crystal & space group & case & theory & remark & result \\
\hline
delafossite PtCoO$_2$ & - & Co-site In (In$_{\mathrm{Co}}$), 1 out of 7 & vdW-DF3-opt2 & - & near-Fermi-level density of states (DOS, window half-width ≈ 0.4 eV) 0.290 states/eV per atom \\
tetragonal ordered W$_{0.75}$Mo$_{0.25}$ & I4/mmm & - & MGGAC & - & near-Fermi-level density of states (DOS, window half-width ≈ 0.4 eV) 0.453 states/eV per atom \\
cubic TaW$_2$Mo & F$\bar{4}$3m & neutral Ta vacancy (V$_{\mathrm{Ta}}$), 32-atom supercell & r²SCAN & - & near-Fermi-level density of states (DOS, window half-width ≈ 0.4 eV) 0.564 states/eV per atom \\
AuAg4Zn4 & I4/mmm & - & AM05 & doubtful: it includes the strain energy of another functional's geometry & heat of formation -0.08 eV atom⁻¹ \\
orthorhombic ordered MoS$_{1.5}$Se$_{0.5}$ & Pmc2$_1$ & free-standing 2D crystal, layer number N = 1 & HSE06+D3 & doubtful & electron affinity χ 4.14 eV \\
rhombohedral Sn$_3$Ge$_{11}$ & R3m & neutral Ge vacancy (V$_{\mathrm{Ge}}$) (site 7 of 11), Ge-rich case, periodic cell with 42 atoms & BEEF-vdW & doubtful: it includes the strain energy of another functional's geometry & defect formation enthalpy ΔH$_f$ 0.33 eV \\
RbGeO6I & P312 & (11-20) surface, 5.1 Å film & r²SCAN & - & electron affinity χ 4.27 eV \\
monoclinic PbSn$_5$Te$_6$ (010) & C2/m & film thickness 6.7 Å & GGA-PBEsol & - & vacuum work function 4.44 eV \\
monoclinic RbKScSbTe$_4$ & P2/m & - & r²SCAN & - & average bond length from K to its 6 closest atoms 3.627 Å; average bond length from Rb to its 6 closest atoms 3.564 Å \\
Pt2AuSn4 & R-3m & (0001) surface, 9.2 Å film & r2SCAN+rVV10+SOC & doubtful: it includes the strain energy of another functional's geometry & surface formation energy 1.08 J/m² \\
monoclinic LaPd$_6$Cu$_6$ & C2/m & neutral Pd vacancy (V$_{\mathrm{Pd}}$) (site 2 of 3), 26-atom cell, chemical potentials of the pure elements & BEEF-vdW & doubtful: it includes the strain energy of another functional's geometry & defect formation enthalpy ΔH$_f$ 1.15 eV \\
InCrO2 & R-3m & - & HSE & - & maximum spin magnetic moment on a single atom 2.640 μ_B \\
tetragonal Mg$_3$Pt$_{12}$Ge & P4/mmm & Mg-site Mn (Mn$_{\mathrm{Mg}}$) (site 1 of 2), 1 out of 6 & GGA-PBEsol & - & near-Fermi-level density of states (DOS, window half-width ≈ 0.4 eV) 0.689 states/eV per atom; spin polarization ratio near the Fermi energy 8.11 %; total spin moment m$_s$ of the cell 3.139 μ_B; maximum spin magnetic moment on a single atom 3.552 μ_B \\
inverse Heusler Mn2CoGa & F-43m & (110) surface, 6.0 Å film & r²SCAN & doubtful & vacuum work function 4.38 eV \\
Ti6Pb2O & P-3m1 & (10-10) surface, 15.4 Å film & vdW-DF2 & - & near-Fermi-level density of states (DOS, window half-width ≈ 0.2 eV) 1.168 states/eV per atom \\
orthorhombic V$_2$W$_3$CN$_4$ & Amm2 & N-site P (P$_{\mathrm{N}}$) (site 3 of 4), 1 out of 20 & r2SCAN+SOC & - & near-Fermi-level density of states (DOS, window half-width ≈ 0.4 eV) 0.370 states/eV per atom \\